Computed values

Cs2PbBrI3 in Immm; PBE0; calculated Eg 3.0 eV
HfAuAg in I4mm, No. 107; DFT (PBEsol); density of states within about 0.2 eV of the Fermi energy 0.508 states/eV per atom; average band velocity magnitude at EF 2.360 10⁵ m/s; stiffness matrix element C11 164.4 GPa; stiffness matrix element C12 173.0 GPa; stiffness matrix element C13 119.2 GPa; stiffness matrix element C33 265.1 GPa
In3AlAs2P2 in Fmm2, No. 42; DFT (r2SCAN); transverse sound velocity vt of the polycrystalline aggregate 2.730 km/s; Debye characteristic temperature from elastic data 307.5 K
YNbP2 in R-3m, No. 166; rMS-RPBEl; density of states within about 0.2 eV of the Fermi energy 0.369 states/eV per atom; average band velocity magnitude at EF 4.468 10⁵ m/s
Cd2ZnSe3 in Cmc2_1, No. 36; DFT (PBEsol); ΔHf -0.6 eV per atom
Zn3Ga2O6 in R3m; DFT (r2SCAN); directionally averaged hole effective mass (harmonic mean) 1.120 m_0
Sc3AlN4 in Pm-3m, No. 221, -0.75% uniaxial strain parallel to [001]; DFT (PBEsol); volume 11 Å3/atom
Li2ThSnSe4 in P2/m, No. 10, (001) plane strained biaxially by -3%; DFT (r2SCAN) (remark: without LO-TO splitting); highest-frequency Γ mode without LO–TO splitting 252 1/cm
ScTi2Si2 in P4/mbm, No. 127; DFT (PBEsol); bulk modulus 130 GPa
In5Al3As8 in Cm, No. 8; vdW-DF-cx; calculated minimum direct band gap 0.421 eV
Mg3Zn2O5 in I4/mmm, at 12 GPa; DFT (PBEsol) (remark: without LO-TO splitting); highest-frequency Γ mode without LO–TO splitting 649 1/cm
YC (yttrium monocarbide) in Cmcm, No. 63, constrained to the YB lattice; DFT (PBEsol); density of states within about 0.2 eV of the Fermi energy 0.509 states/eV per atom; average band velocity magnitude at EF 4.436 10⁵ m/s; polarization-averaged intraband plasma energy 4.418 eV; direction-averaged resistivity scaling figure of merit (ρ0λ) 13.44 10⁻¹⁶ Ω m²